At the PBE0-D3(BJ) on r2SCAN+rVV10 geometries level, one He atom in TiSi₂O₆ glass (most stable site in a single supercell, center 2.98 Å from the nearest unperturbed host atom, shortest guest–host distance d(He–O) = 2.98 Å) (remark: not checked against measurements; a learned potential made the glass) shows an E_sol (vs. free gas, < 0 if bound) of -0.06 eV.